Calculated properties

Formula; Space group; System; Functional; Remark; Magnetization M [μB/atom]
CaCoOS; Cmc21; -; PBEsol+SOC; -; 0.00
Cr2FeAl; Pmmm; -; r²SCAN; doubtful: it relaxed to a cell whose proportions differ from the given one's by over 8%; 0.39
CoCuAl2; P4/mmm, No. 123; in the TiCuAl2 lattice; LDA; -; 0.00
CoWN2; P63mc, No. 186; -; HSE06; not the ground state; 0.70